Simulation summary

Zr3Ru2Pt [P4/mmm]
functional: OFR2
remark: doubtful: it includes the strain energy of another functional's geometry
enthalpy of formation: -0.73 eV per atom

TaNb2MoS8 [Pmm2]
functional: r²SCAN+D3(BJ)
enthalpy of formation: -1.20 eV per atom